Simulation summary

Within r2SCAN+U+rVV10, SrFeO4 (strontium ferrate(VI)) (I4_1/a) is found to have a largest atomic moment of 1.43 μB, a magnetisation of 0.00 T and a lead of parallel spins over the best other order of -8 meV per magnetic atom. RbClO3 (rubidium chlorate) (P2_13) was studied in DFT (PBE), where its density equals 2.51 g/cm³, its energy above competing phases equals 75 meV/atom and its cohesive energy equals 3.03 eV/atom. In experiments on RbClO3 (hexagonal, R3m), the density is 3.19 g/cm³. Within hybrid DFT (HSE06), Cu3SbS3 (R3c) is found to have a computed least direct gap of 2.34 eV, a density of 4.93 g/cm³ and an energy above competing phases of 15 meV/atom. Experimentally, Cu3SbS3 (I-43m) has a band gap of 1.0 eV (approximate). Experimentally, Cu3SbS3 (skinnerite, P21/c) has a density of 5.1 g/cm³ (calculated from X-ray cell). Within DFT (r2SCAN), BiRhLi (F-43m) is found to have a volume of 20.1 Å³ per atom. TlScLi (P-6m2) was studied in DFT (r2SCAN), where its density equals 6.78 g/cm³, its energy above competing phases equals 45 meV/atom, its cohesive energy equals 2.85 eV/atom and its states at Fermi level equals 0.50 per eV per atom. Within DFT (r2SCAN), the (111) face of BeMo (Cmcm) is found to have a surface energy of 3.30 J/m². Within r2SCAN+rVV10, AlMn3RbO8 (R-3m) is found to have a density of 3.60 g/cm³, an energy above competing phases of 45 meV/atom and a cohesive energy of 5.24 eV/atom. CaLiSi2 (Pnma) was studied in DFT (PBE), where its density equals 2.13 g/cm³, its energy above competing phases equals -15 meV/atom, its cohesive energy equals 3.57 eV/atom and its states at Fermi level equals 0.36 per eV per atom.